Simulation summary

non-crystalline InGaZnO4, O atom (bonded to 2 In, 1 Ga and 1 Zn at 1.86 to 2.40 Å), sample 5, generated by quenching, no defect introduced
functional: HSE06 on r2SCAN geometries
remark: such values missed their lab check; a learned potential made the glass; the sign means little, as η is near 1
¹⁷O QCC (C_Q): -1.92 MHz

amorphous 1:1:2 indium-gallium-zinc oxide, O atom (bonded to 1 In, 1 Ga and 1 Zn; 3.10 Å from the defect) at an O vacancy (charge +2; the missing O was bonded to 1 Ga and 2 Zn; nearest metals Zn at 1.9 Å, Zn at 2.1 Å, Ga at 2.6 Å, Ga at 3.1 Å and Zn at 3.2 Å)
functional: HSE06 on r2SCAN geometries
remark: such values missed their lab check; a learned potential made the glass
¹⁷O QCC (C_Q): 4.68 MHz